First-principles data

Formula; Symmetry; System; measured; Theory; Remark; Result
CaIrO3; Cmcm; Cl substituting for O (4-fold site), 1 in 18; -; DFT-r2SCAN; -; substitution energy 2.73 eV
tetragonal pentatantalum trisilicide; -; Fe_{Ta} defect (site 3 of 3), 5% Fe; -; DFT-PBEsol; -; "mean density of states in a window of roughly ±0.4 eV centred on EF 0.402 states/eV per atom; spin polarization P close to the Fermi level -5.88 %; total magnetic moment per cell 2.835 μ_B; largest single-site spin moment (m_max) 2.315 μ_B"
MgNb2S4; Pnnm; (001) surface, 5.0 Å film; -; DFT-HSE06; doubtful; VBM depth below vacuum 4.92 eV
Co-Ga-Sn compound CoGaSn; Ima2; -; -; BEEF-vdW; doubtful: the cell and its end members may not have kept one structure; excess enthalpy over a mechanical mixture of I4/mcm CoSn₂ and I4/mcm CoGa₂ 53.27 meV per atom
Sr-Ag-Zn compound Sr₂Ag₃Zn; Fmmm; Hf_{Sr} defect (next to 8 Ag and 4 Zn), 1 in 12; -; DFT-r2SCAN; -; "lattice parameter a 8.075 angstrom; b-axis lattice constant 9.333 angstrom; unit-cell parameter c 16.19 angstrom; average bond length at the dopant site (12 nearest neighbors) 3.119 angstrom; relative change in mean atomic volume -3.535 %"
Sc6Al2N; Fm-3m; neutral Sc vacancy, 36-atom cell; -; DFT-HSE06; -; mean density of states in a window of roughly ±0.4 eV centred on EF 0.667 states/eV per atom
gold tin indium selenide (AuSnInSe₃); Cmcm; (1 1 0) face, 11.5 Å film; -; DFT-PBEsol; -; VBM depth below vacuum 5.17 eV
titanium cobalt germanide (Ti₄Co₇Ge₆); Im3̄m; -; -; WC; -; mean density of states in a window of roughly ±0.4 eV centred on EF 0.772 states/eV per atom
lanthanum nickel germanide (LaNiGe); P4/nmm; Laᵢ (q = 0) defect, 24-atom cell; -; vdW-DF-C09; -; mean density of states in a window of roughly ±0.4 eV centred on EF 0.749 states/eV per atom
Sb₂H₈IBr; P4mm; -; -; HSE06+D3; -; calculated Eg 3.96 eV
B₃PAsSb; Cm; (0 1 0) face, 3.4 Å film; -; DFT-HSE06; -; calculated Eg 1.94 eV
Mn-Co compound MnCo₈; I4/mmm; (0 0 1) face, 6.9 Å film; -; DFT-r2SCAN; -; "average nearest-neighbor distance 2.428 angstrom; film thickness measured between the outermost atomic centers 5.604 angstrom; shortest interatomic distance 2.408 angstrom"
Ba-Al-Sn compound BaAl₂Sn₂; I4/mmm; -; -; DFT-PBEsol; -; "mean density of states in a window of roughly ±0.2 eV centred on EF 0.349 states/eV per atom; modulus of rigidity (Hill average) 12.76 GPa; Hill Young's modulus EH 34.91 GPa; second-order elastic constant C11 57.91 GPa; second-order elastic constant C12 35.67 GPa; second-order elastic constant C13 37.95 GPa"
sodium iridium sulfide (NaIrS₂); P3̄m1; -; -; DFT-r2SCAN; -; "lattice parameter a 3.638 angstrom; unit-cell parameter c 6.263 angstrom; calculated density 6.461 g/cc; average nearest-neighbor distance 2.521 angstrom; shortest interatomic distance 2.403 angstrom"
ordered HfGe₁.₅Si₀.₅N₄; Cm; -; -; CAM-B3LYP; -; "calculated largest gap near EF 5.337 eV; calculated HOMO-LUMO gap 5.337 eV"
WPt2; Cmcm; (001) surface, 11.3 Å film; -; WC; -; work function 5.41 eV
NbRb₂O₃F; I4mm; (1 0 0) face, 6.0 Å film; -; DFT-PBEsol; -; EA 2.98 eV
ordered In₀.₄Al₀.₆As₀.₈Sb₀.₂; I4̄m2; S_{As} defect (site 2 of 2), 1 in 12; -; DFT-r2SCAN; -; substitution energy 0.46 eV
lutetium yttrium oxide (LuYO₄); Cm; (0 1 0) face, 7.3 Å film; -; DFT-HSE06; -; EA 1.23 eV
neptunium diantimonide; Cmce; -; ordered moment = 1.9 μB (LaSb2 type, for Np); DFT (LDA); -; "mean density of states in a window of roughly ±0.4 eV centred on EF 2.413 states/eV per atom; spin polarization P close to the Fermi level 85.45 %; largest single-site spin moment (m_max) 3.488 μ_B"
V-Ir compound V₃Ir; Fm3̄m; Va_{V} (q = 0) defect (next to 8 V), 32-atom cell; -; DFT-HSE06; -; mean density of states in a window of roughly ±0.4 eV centred on EF 0.446 states/eV per atom
nickel germanide (Ni₃Ge₂); P2/c; Ga_{Ge} defect (6-fold site), 1 in 12; -; DFT (LDA); doubtful: it includes the strain energy of another functional's geometry; substitution energy -0.40 eV
lanthanum manganese gallium sulfide (La₃MnGaS₇); P6₃; -; -; DFT-HSE06; not the ground state; ΔHf -1.93 eV/atom
Ba-Cd compound Ba₂Cd; I4/mmm; (1 1 0) face, 8.9 Å film; -; HISS; -; calculated Eg 0.00 eV